DFT results

AuCu₅Zn₆ in #65 by DFT-r2SCAN -> nearest-neighbour Cu–Zn distance 2.53 Å, nearest-neighbour Au–Zn distance 2.66 Å
CuMnSe₃Sr in #63 by DFT-r2SCAN -> nearest-neighbour Cu–Se distance 2.41 Å, nearest-neighbour Mn–Se distance 2.64 Å, nearest-neighbour Sr–Se distance 3.15 Å
RbLa2NbO6 in C2/m by DFT-r2SCAN -> nearest-neighbour Nb–O distance 1.83 Å, nearest-neighbour La–O distance 2.36 Å, nearest-neighbour Rb–O distance 2.71 Å
BaCl₈H₂Zr in #2 by r²SCAN+rVV10 -> nearest-neighbour H–Cl distance 1.34 Å, nearest-neighbour Zr–Cl distance 2.45 Å, nearest-neighbour Ba–Cl distance 3.03 Å
Co₂Sn₃Ti₃ in #189 by DFT-r2SCAN -> nearest-neighbour Co–Sn distance 2.66 Å, nearest-neighbour Ti–Co distance 2.68 Å
ordered Ge₀.₀₆₂₅Si₀.₉₃₇₅ in #2 by DFT-r2SCAN -> nearest-neighbour Si–Si distance 2.35 Å, nearest-neighbour Ge–Si distance 2.39 Å
GaNbZn in #129 by DFT-r2SCAN -> nearest-neighbour Zn–Ga distance 2.56 Å, nearest-neighbour Nb–Ga distance 2.61 Å
As₂CaRb₂Zn in #72 by r²SCAN+rVV10 -> nearest-neighbour Zn–As distance 2.64 Å, nearest-neighbour Ca–As distance 2.89 Å, nearest-neighbour Rb–As distance 3.35 Å